Simulation summary

At the MACE-MPA-0 (machine-learned potential) level, Pb₃SnSe₃Te in R3m shows a bulk elastic modulus of 42 GPa.